Calculated properties

formula  symmetry  system  method  remark  result  experiment
rhombohedral ordered Cd0.5Hg0.5S0.25Te0.75  R3m, rhombohedral  -  r²SCAN  -  lattice constant a 4.538 Å; lattice constant c 44.27 Å; density 6.566 g/cm³; mean distance to the nearest neighbour 2.730 Å; shortest distance between two atoms 2.535 Å  -
monoclinic AgGaHg2SSe3  Cm, monoclinic  -  PBE0-1/3  -  calculated band gap 1.9 eV  -
Y6Rh2Al5InGe4  Amm2  -  r²SCAN  -  volume 20 Å³ per atom  -
tetragonal Ag3MnS4 (100) surface  I-42m, tetragonal  film 14.0 angstroms in thickness  HSE06  -  calculated band gap 0.0 eV  -
cubic Fe11Si5  Pm-3m, cubic  -  r2SCAN-L  -  density of states within about 0.4 eV of the Fermi level 0.851 states/eV per atom; spin polarisation near the Fermi level 19.12 %; largest spin moment on one atom 2.619 μB  -
Sc5Co4Cu  P4/mmm  -  PET-OMat-S (machine-learned potential)  -  volume 16 Å³ per atom  -
B19 NbPt (100) surface  -  film 4.6 angstroms in thickness  r²SCAN  -  calculated band gap 0.0 eV  bulk NbPt (phase not stated): band gap 0 eV (a metal, no gap)
trigonal Al6IrNb4Rh  P-3m1, trigonal  -  PET-OMat-S (machine-learned potential)  -  volume 16 Å³ per atom  -
trigonal ordered GaP0.375As0.25Sb0.375  P3m1, trigonal  neutral Sb-on-P antisite defect (site 3 of 3), pure-element reservoirs, 48-atom supercell  r²SCAN  -  formation energy 0.5 eV  -
tetragonal NbRu4Ti3 (110) surface  P4/mmm, tetragonal  film 8.7 angstroms in thickness  r²SCAN  -  surface energy 2.6 J/m²  -
monoclinic CoNi2 (100) surface  C2/c, monoclinic  film 8.0 angstroms in thickness  r²SCAN  -  surface energy 2.2 J/m²  -
SrSiV2O8  P-3  -  WC  -  formation energy -2.6 eV per atom  -
tetragonal CdPbS4Sn2  P4/mmm, tetragonal  -  r²SCAN  -  calculated band gap 0.0 eV  -
rhombohedral Ir2La6NiPt  R3, rhombohedral  Pd substitutional on Pt, 1/4 substitution  HSE06  doubtful: it includes the strain energy of another functional's geometry  substitution energy 0.7 eV  -
tetragonal BiCu2O4  I4_1/a, tetragonal  -  r²SCAN  doubtful  volume 12 Å³ per atom  -
tetragonal Se3SiY4  I4/mmm, tetragonal  neutral Si vacancy, 32-atom simulation cell  r²SCAN  -  density of states within about 0.4 eV of the Fermi level 0.404 states/eV per atom  -
LaSc2In3  P4/mmm  -  HSE06  doubtful: it includes the strain energy of another functional's geometry  formation energy -0.5 eV per atom  -
tetragonal Al2As3B (100) surface  I-4m2, tetragonal  film 9.4 angstroms in thickness  SCAN+rVV10  doubtful: it includes the strain energy of another functional's geometry  surface energy 0.9 J/m²  -
orthorhombic Bi2MgSr2  Cmc2_1, orthorhombic  -  r2SCAN+D3(BJ)-ATM  -  volume 35 Å³ per atom  -
orthorhombic AsTaTe (100) surface  Immm, orthorhombic  film 3.6 angstroms in thickness  HSE06  -  work function 4.1 eV  -
BiF2Cl  -  (001) film, about 14 Å thick (on the ordered crystal's own axes)  LDA  -  ionization potential 8.2 eV  -
tetragonal Ge2Nb2Ti  P4/mbm, tetragonal  -  SevenNet-0 (machine-learned potential)  -  elastic constant C44 42.17 GPa; highest zone-centre vibration of the computed cell 255.7 cm⁻¹; Poisson's ratio (Hill average) 0.382; longitudinal speed of sound in a polycrystal 5.351 km/s; transverse speed of sound in a polycrystal 2.342 km/s; elastic Debye temperature 305.8 K  -
monoclinic InPd5Sc6  C2/m, monoclinic  neutral Pd vacancy (site 1 of 3), pure-element reservoirs, 24-atom supercell  HSE06  doubtful: it includes the strain energy of another functional's geometry  formation energy 2.5 eV  -
trigonal Cl6CrNaTl2 (11-20) surface  P-3m1, trigonal  film 10.3 angstroms in thickness  HSE06  -  calculated band gap 3.9 eV  -
tetragonal FeGaPt2  I4/mmm, tetragonal  -  HSE06  doubtful: the cells may be in different spin or electronic states, so their differences needn't come from the stated change  net magnetic moment 0.9 μB per atom  -
CsCaP  P4/nmm  -  r2SCAN0  -  calculated widest gap near the Fermi level 3.194 eV; calculated gap between filled and empty levels 3.194 eV  -
tetragonal As4Ga2MgSi (100) surface  I-42m, tetragonal  film 8.7 angstroms in thickness  HSE06  -  calculated band gap 0.0 eV  -
tetragonal Mg4RhSc5 (110) surface  P4/mmm, tetragonal  film 9.2 angstroms in thickness  HSE06  -  calculated band gap 0.0 eV  -
tetragonal CN3Ti8  P-4m2, tetragonal  S substitutional on N (site 1 of 2), 1/6 substitution  LAK  doubtful: it includes the strain energy of another functional's geometry  substitution energy 2.5 eV  -
Ba2YFe3O8  P4/mmm  F substituting for O (site 3 of 3), 12.5% F  AM05+U  not the ground state  density of states within about 0.4 eV of the Fermi level 0.217 states/eV per atom; spin polarisation near the Fermi level -92.10 %; net spin moment of the cell 13.97 μB; largest spin moment on one atom 4.269 μB  -
In6P4AsSb  P3m1  Si substituting for As, 1 in 4  HSE06  -  calculated gap between filled and empty levels 0.000 eV  -
monoclinic Hf2S8TaZr  C2/m, monoclinic  2D sheet, 2 monolayers  r2SCAN+D3(BJ)-ATM  -  density of states within about 0.2 eV of the Fermi level 0.387 states/eV per atom  -